{"compound": "Re(0001) on monoclinic tungsten trioxide-structured WO₃(1̄01)", "method": "r2SCAN+rVV10", "interface distance d_int [Å]": 1.35}
{"compound": "Ta(110) on TiO2(101) (rutile structure)", "method": "r2SCAN+rVV10", "interface distance d_int [Å]": 1.43}
{"compound": "Fe(110) on SrO-ended SrTiO3(001) (cubic perovskite structure)", "method": "r2SCAN+rVV10", "interface distance d_int [Å]": 2.38}
{"compound": "Fe(110) on Ga₂O₃(010) (β-gallia type)", "method": "r2SCAN+rVV10", "interface distance d_int [Å]": 1.46}
{"compound": "V(110) on Zr-ended orthorhombic perovskite-structured SrZrO₃(010)", "method": "r2SCAN+rVV10", "interface distance d_int [Å]": 1.40}
{"compound": "Ta(110) on M′-fergusonite-structured YTaO₄(010)", "method": "r2SCAN+rVV10", "interface distance d_int [Å]": 1.42}
{"compound": "Rh(001) on rock salt-structured KBr(110)", "method": "r2SCAN+rVV10", "interface distance d_int [Å]": 2.50}
{"compound": "Sc(0001) on rock salt-structured LiF(110)", "method": "r2SCAN+rVV10", "interface distance d_int [Å]": 2.22}
{"compound": "Pt(111) on La2SiO5(100) (X1 oxyorthosilicate structure)", "method": "r2SCAN+rVV10", "interface distance d_int [Å]": 2.27}
{"compound": "Ir(001) on B-type pentoxide-structured Ta₂O₅(100)", "method": "r2SCAN+rVV10", "interface distance d_int [Å]": 1.66}
{"compound": "Rh(001) on K2NiF4-structured Sr₂TiO₄(001)", "method": "r2SCAN+rVV10", "interface distance d_int [Å]": 2.33}
{"compound": "W(110) on MgGa2O4(001) (spinel structure)", "method": "r2SCAN+rVV10", "interface distance d_int [Å]": 2.01}
{"compound": "Ir(001) on monoclinic tungsten trioxide-structured WO₃(1̄01)", "method": "r2SCAN+rVV10", "interface distance d_int [Å]": 1.57}
{"compound": "Pd(111) on HfO₂(1̄11) (baddeleyite type)", "method": "r2SCAN+rVV10", "interface distance d_int [Å]": 1.65}
{"compound": "Re(0001) on ZnWO4(010) (wolframite structure)", "method": "r2SCAN+rVV10", "interface distance d_int [Å]": 2.01}
{"compound": "Rh(001) on bixbyite-structured Y₂O₃(110)", "method": "r2SCAN+rVV10", "interface distance d_int [Å]": 2.22}
{"compound": "Au(001) on Sr-ended orthorhombic perovskite-structured SrHfO₃(010)", "method": "r2SCAN+rVV10", "interface distance d_int [Å]": 2.61}
{"compound": "Ir(111) on wolframite-structured MgWO₄(010)", "method": "r2SCAN+rVV10", "interface distance d_int [Å]": 2.23}
{"compound": "Co(0001) on lithium niobate-structured LiNbO₃(112̄0)", "method": "r2SCAN+rVV10", "interface distance d_int [Å]": 1.47}
{"compound": "Ni(001) on X1 oxyorthosilicate-structured La₂SiO₅(100)", "method": "r2SCAN+rVV10", "interface distance d_int [Å]": 2.08}
{"compound": "RuAl(110) on rock salt-structured MgO(001)", "method": "r2SCAN+rVV10", "interface distance d_int [Å]": 2.59}
{"compound": "Au(001) on TiO2(110) (rutile structure)", "method": "r2SCAN+rVV10", "interface distance d_int [Å]": 1.93}
{"compound": "La(001) on scheelite-structured LiYF₄(112)", "method": "r2SCAN+rVV10", "interface distance d_int [Å]": 2.11}
{"compound": "Fe(110) on scheelite-structured SrMoO₄(112)", "method": "r2SCAN+rVV10", "interface distance d_int [Å]": 1.13}